{"formula": "hydroxylated hexagonal (wurtzite) ZnO(10-10) with terminal OH at 3.0, bridging OH at 3.0 and H2O at 3.0 per nm²", "case": "Cl atom (in Cl3Ti; bonded to Ti; one of 3 alike) of the adsorbed product of the step O-H* + TiCl4 → O-TiCl3* + HCl, adsorption density 0.75 nm⁻²", "xc": "HSE06 ΔSCF on r²SCAN+rVV10 geometries", "remark": "its lab check passed, but had no case like this; the product may have lower forms", "Cl 2p3/2 binding energy (referenced to the vacuum level of the adsorbate-free surface, calibrated to one measured line) [eV]": 202.60}
{"formula": "amine-functionalized monoclinic HfO2(001) bearing 3.8 bridging NH2 and 3.8 bridging OH groups per square nanometer", "case": "Cl atom (bonded to Hf of the surface; accepting an H bond from N) of reacted Cl2 (split into Cl (on Hf) and Cl (on N)), adsorption density 0.95 nm⁻²", "xc": "PBEsol ΔSCF on r²SCAN+rVV10 geometries", "remark": "its lab check passed, but had no case like this; the surface is metastable, as it has a lower form; other products may be lower", "Cl 2p3/2 binding energy (referenced to the vacuum level of the adsorbate-free surface, calibrated to one measured line) [eV]": 202.25}
{"formula": "dimerized Ge(100) (2×1) fully covered by SH/H pairs, one per dimer, with the SH groups in line along one side of the row", "case": "Cl atom (in Cl3Hf; bonded to Hf; Cl-Hf 2.30 Å) of the adsorbed product of the step S-H* + HfCl4 → S-HfCl3* + HCl, adsorption density 0.78 nm⁻²", "xc": "r²SCAN ΔSCF on r²SCAN+rVV10 geometries", "remark": "its lab check passed, but had no case like this; the product may have lower forms", "Cl 2p3/2 binding energy (referenced to the vacuum level of the adsorbate-free surface, calibrated to one measured line) [eV]": 204.35}
{"formula": "hydroxylated monoclinic ZrO2(-111), with 4.5 bridging OH per nm²", "case": "Cl atom (bonded to Si, and to Zr of the surface; accepting an H bond from O) of intact adsorbed SiH2Cl2, coverage 0.75 per nm²", "xc": "r²SCAN ΔSCF on r²SCAN+rVV10 geometries", "remark": "its lab check passed, but had no case like this; at best metastable, as a reacted form is lower; a bond of the surface opens", "Cl 2p3/2 binding energy (referenced to the vacuum level of the adsorbate-free surface, calibrated to one measured line) [eV]": 203.10}